r2SCAN+rVV10 predicts that a Cl atom (bonded to 2 Ga of the surface) of reacted Cl2 (split into Cl (on O) and Cl (on Ga)) on clean β-Ga2O3(010) surface (at a coverage of 0.73/nm²) (remark: the surface is metastable, as it has a lower form; other products may be lower) has a shortest Cl(adsorbate)–Ga(surface) bond length of 2.25 Å, a longest Cl–Ga bond length to the surface of 2.43 Å and a vertical distance above the highest heavy atom of the adsorbate-free surface of 1.6 Å.